Computed values

According to HSE06 on r2SCAN geometries, an extra Ru atom in hydrogenated amorphous silicon nitride (SiN:H) with 20% H (charge -1, Fermi level at mid-gap, mean over cells' lowest sites) (remark: not checked against measurements; the glass is a bond-switching model; the glass settled further in some cells) has a solution energy relative to a free ruthenium atom of -3.12 eV.

At the PBEsol on r2SCAN geometries level, titanium-site aluminum in TiN (No. 225) (rich limits set by the pure elements or spontaneous vacancies, ignoring other compounds) (remark: not checked against measurements) shows a solution energy of Al under Ti-rich conditions, relative to bulk Al of 0.65 eV and a solution energy of Al under N-rich conditions, relative to bulk Al of -1.89 eV.

At the PBEsol on r2SCAN geometries level, Ta on Sc's site in Al3Sc (Pm-3m) (remark: not checked against measurements) shows a solution energy of Ta relative to bulk Ta and bulk Sc of 1.14 eV.

At the r²SCAN level, an extra Ru atom in amorphous HfSiO4 (charge 0, mean over cells' lowest sites) (remark: not checked against measurements; a learned potential made the glass) shows a solution energy relative to bulk Ru of 3.56 eV and a solution energy relative to a free ruthenium atom of -2.71 eV.

At the r2SCAN+rVV10 level, one CO molecule in organosilicate glass (SiCOH) with CH3/Si = 2/3 (Si27C18O45H54 model) (at one cell's lowest site, centred 2.84 Å from the nearest atom of the undisturbed glass, closest contact O to H 2.72 Å) (remark: not checked against measurements; the glass is a bond-switching model) shows an incorporation energy E_inc (free-gas reference, negative means bound) of -0.28 eV and a ZPE term in the dissolution energy of 0.03 eV.

According to r²SCAN, interstitial W in CoSi2 (Fm-3m) (remark: not checked against measurements) has a solution energy of W relative to bulk W of 0.81 eV.

According to PBEsol on rescaled r2SCAN geometries, the V_Al–Ar complex in CuAl2 (No. 140) (Ar next to 11 Al and 4 Cu, including the vacancy's formation, Ar taken from Ar gas, removed Al referred to the pure element) (remark: not checked against measurements) has a dissolution energy neglecting zero-point vibrations of 4.68 eV and a solution energy E_sol with r²SCAN ZPE of 4.72 eV.

According to r²SCAN, nickel-site yttrium in NiSi (No. 62) (remark: not checked against measurements) has a solution energy of Y relative to bulk Y and bulk Ni of 3.46 eV.

At the RPBE on r2SCAN geometries level, an interstitial ruthenium atom in Ta2C (No. 164) (remark: not checked against measurements; a lower, disordered structure isn't counted) shows a solution energy of Ru relative to bulk Ru of 6.22 eV.

According to rev-vdW-DF2 on r2SCAN+rVV10 geometries, one H2O molecule in SiO2 (amorphous, ordinary density, from bond switching) (at one cell's lowest site, centred 2.93 Å from the nearest atom of the undisturbed glass, closest contact H to O 2.04 Å) (remark: not checked against measurements; the glass is a bond-switching model) has an incorporation energy E_inc (free-gas reference, negative means bound) of -0.47 eV.

According to PBEsol on r2SCAN geometries, Cu on B's site in TiB2 (P6/mmm) (remark: not checked against measurements; may not be converged with the cell's size) has a solution energy of Cu relative to bulk Cu and bulk B of 3.63 eV.

At the RPBE on rescaled r2SCAN geometries level, interstitial Cl in Mo3Al (Pm-3n) (most stable site, Cl next to 3 Mo and 2 Al, Cl taken from HCl with release of H2) (remark: not checked against measurements) shows a dissolution energy neglecting zero-point vibrations of 7.34 eV and a solution energy E_sol with r²SCAN ZPE of 7.36 eV.

According to r²SCAN, interstitial Cu in amorphous La2Hf2O7 (charge +1, Fermi level at mid-gap, mean over cells' lowest sites) (remark: not checked against measurements; a learned potential made the glass) has a solution energy relative to bulk Cu of 0.90 eV and a solution energy relative to a free copper atom of -3.00 eV.

At the r2SCAN+rVV10 on rescaled r2SCAN geometries level, an interstitial hydrogen atom in TaN (No. 189) (most stable site, H next to 4 Ta and 6 N, H taken from H2 gas) (remark: not checked against measurements) shows a dissolution energy neglecting zero-point vibrations of 0.84 eV and a solution energy E_sol with r²SCAN ZPE of 0.95 eV.

According to PBEsol on r2SCAN geometries, interstitial Na in amorphous ZrO2 (charge +1, Fermi level at mid-gap, mean over cells' lowest sites) (remark: not checked against measurements; a learned potential made the glass) has a solution energy relative to bulk Na of -2.14 eV and a solution energy relative to a free sodium atom of -3.29 eV.

At the RPBE on r2SCAN geometries level, titanium-site lanthanum in TiAl3 (No. 139) (remark: not checked against measurements) shows a solution energy of La relative to bulk La and bulk Ti of 2.39 eV.

At the RPBE on r2SCAN geometries level, silicon-site cobalt in Ti3SiC2 (No. 194) (remark: not checked against measurements) shows a solution energy of Co relative to bulk Co and bulk Si of 1.17 eV.

According to r²SCAN, titanium-site platinum in TiC (No. 225) (remark: not checked against measurements) has a solution energy of Pt relative to bulk Pt and bulk Ti of 4.71 eV.

According to RPBE on r2SCAN geometries, Ni on Ta's site in Ta2N (P-31m) (rich limits set by the pure elements or spontaneous vacancies, ignoring other compounds) (remark: not checked against measurements) has a solution energy of Ni under Ta-rich conditions, relative to bulk Ni of 2.01 eV and a solution energy of Ni under N-rich conditions, relative to bulk Ni of 0.83 eV.

According to HSE06 on r2SCAN geometries, interstitial Cu in amorphous Hf2Si2O5N2 (charge +1, Fermi level at mid-gap, mean over cells' lowest sites) (remark: not checked against measurements; a learned potential made the glass) has a solution energy relative to a free copper atom of -2.25 eV.

At the PBEsol on r2SCAN geometries level, interstitial Mo in amorphous La2O3 (charge +6, Fermi level at mid-gap, mean over cells' lowest sites) (remark: not checked against measurements; a learned potential made the glass; the glass settled further in some cells; this method may prefer other sites) shows a solution energy relative to bulk Mo of 0.40 eV and a solution energy relative to a free molybdenum atom of -6.72 eV.

At the HSE06 on r2SCAN geometries level, interstitial Li in amorphous La2Si2O7 (charge +1, Fermi level at mid-gap, mean over cells' lowest sites) (remark: not checked against measurements; a learned potential made the glass; the glass settled further in some cells) shows a solution energy relative to a free lithium atom of -4.05 eV.

At the r2SCAN on r2SCAN+rVV10 geometries level, one CO molecule in amorphous Si4O5N2 (at one cell's lowest site, centred 2.68 Å from the nearest atom of the undisturbed glass, closest contact C to O 2.64 Å) (remark: not checked against measurements; a learned potential made the glass; for the intact gas, which may also react with the glass) shows an incorporation energy E_inc (free-gas reference, negative means bound) of 0.11 eV.

At the r²SCAN level, the V_Zr–H complex in ZrN (No. 225) (H next to 1 N, including the vacancy's formation, H taken from H2 gas, removed Zr referred to the pure element) (remark: not checked against measurements) shows a dissolution energy neglecting zero-point vibrations of 3.24 eV and a solution energy E_sol including zero-point energy of 3.39 eV.

According to RPBE, N trapped at a vacancy in Co (Fm-3m) (ferromagnetic, N next to 5 Co, including the vacancy's formation, N taken from N2 gas) (remark: not checked against measurements) has a dissolution energy neglecting zero-point vibrations of 2.00 eV and a solution energy E_sol including zero-point energy of 2.02 eV.

According to PBEsol on r2SCAN geometries, interstitial Al in amorphous Y2Si2O7 (charge +1, Fermi level at mid-gap, mean over cells' lowest sites) (remark: not checked against measurements; a learned potential made the glass) has a solution energy relative to bulk Al of -1.06 eV and a solution energy relative to a free aluminum atom of -4.87 eV.

At the DD-PBE0 on r2SCAN geometries level, interstitial K in amorphous Zn2SiO4 (charge +1, Fermi level at mid-gap, mean over cells' lowest sites) (remark: not checked against measurements; a learned potential made the glass) shows a solution energy relative to a free potassium atom of -3.47 eV.

According to PBEsol on rescaled r2SCAN geometries, S trapped at a vacancy of Ti in TiSi2 (Fddd) (S next to 4 Ti and 6 Si, one Si atom moved from its own site to a site of Ti, including the vacancy's formation, S taken from H2S with release of H2, removed Ti referred to the pure element) (remark: not checked against measurements) has a dissolution energy neglecting zero-point vibrations of 3.95 eV and a solution energy E_sol with r²SCAN ZPE of 3.86 eV.

According to PBE0-D3(BJ) on r2SCAN+rVV10 geometries, one Ne atom in amorphous HfO2 network (at one cell's lowest site, centred 2.54 Å from the nearest atom of the undisturbed glass, closest contact Ne to O 2.60 Å) (remark: not checked against measurements; a learned potential made the glass) has an incorporation energy E_inc (free-gas reference, negative means bound) of 0.21 eV.

At the optB86b-vdW on r2SCAN geometries level, Ni on Si's site in Ti5Si3 (P63/mcm) (remark: not checked against measurements; a lower electronic state may exist) shows a solution energy of Ni relative to bulk Ni and bulk Si of 1.62 eV.

At the PBEsol on rescaled r2SCAN geometries level, the V_Ni–Cl complex in NiAl (No. 221) (Cl next to 8 Al and 6 Ni, including the vacancy's formation, Cl taken from HCl with release of H2, removed Ni referred to the pure element) (remark: not checked against measurements) shows a dissolution energy neglecting zero-point vibrations of 4.16 eV and a solution energy E_sol with r²SCAN ZPE of 4.13 eV.

According to PBE0-D3(BJ) on r2SCAN+rVV10 geometries, one Xe atom in organosilicate glass (SiCOH) with 25% of its bridges as Si-CH2-Si (Si32C16O48H32 model) (at one cell's lowest site, centred 3.41 Å from the nearest atom of the undisturbed glass, closest contact Xe to H 3.42 Å) (remark: not checked against measurements; the glass is a bond-switching model) has an incorporation energy E_inc (free-gas reference, negative means bound) of -0.45 eV.